First-principles data

- ScRhSb2 in #164: r2SCAN meta-GGA scandium 3d occupation number per atom 1.9, occupied Sc 3d band centre relative to EF -2.44 eV, rhodium 4d occupation number per atom 8.4, occupied Rh 4d band centre relative to EF -3.23 eV, antimony 5s occupation number per atom 1.6, occupied Sb 5s band centre relative to EF -10.09 eV
- C22H32Na2O16 in #2: r²SCAN+SOC spin splitting of the valence band 0.00 meV, valence-band spin-splitting constant 0.00 eV Å, spin splitting ΔCB 0.00 meV, CB spin-splitting coefficient α 0.00 eV Å
- Pt9Sn2Bi in #123: r2SCAN meta-GGA electric field gradient Vzz at Sn -1.83 ×10²¹ V/m², EFG asymmetry (Sn) 0.00, electric field gradient Vzz at Bi 11.9 ×10²¹ V/m², EFG asymmetry (Bi) 0.00, magnitude of the Bi quadrupole coupling constant 121 MHz, highest-frequency Bi NQR line 20.2 MHz
- LiMn2O2(PO4)2 in #1: r²SCAN+U manganese 3d occupation number per atom 4.7, centroid of the occupied Mn 3d PDOS (E_VBM = 0) -4.19 eV, phosphorus 3p occupation number per atom 1.0, centroid of the occupied P 3p PDOS (E_VBM = 0) -5.42 eV, oxygen 2p occupation number per atom 4.9, centroid of the occupied O 2p PDOS (E_VBM = 0) -3.06 eV
- NbW2Se2S4 in R3m: r²SCAN+rVV10 closest W–S contact distance 2.43 Å, closest Nb–Se contact distance 2.56 Å
- Rb2AlPu3O12 in #12: r²SCAN+U magnetic moment per atom 0.00 μB per atom
- Mg2Ni2AgZn5 in #127: r2SCAN meta-GGA nickel 3d density of states at the Fermi energy per eV per nickel atom 0.49, silver 4d density of states at the Fermi energy per eV per silver atom 0.051, zinc 3d density of states at the Fermi energy per eV per zinc atom 0.008
- Na3CrTi2S6 in #12: HSE06 hybrid DFT calculated minimum direct energy gap 1.54 eV
- La2Au3Al4Si in #115: r2SCAN meta-GGA density of states at the Fermi energy 0.35 per eV per atom
- La4GaSbN in Cmcm: r²SCAN+rVV10 nitrogen 2p occupation number per atom 3.9, occupied N 2p band centre relative to EF -3.18 eV
- BaPuO2N in #123: r2SCAN meta-GGA heat of formation -2.53 eV per atom
- SrTi(AsO4)2 in #147: r²SCAN shifted to the HSE06 gap ordinary index no at 589 nm (E ⊥ c) 1.91, index of refraction for c-polarized light (589 nm) 1.93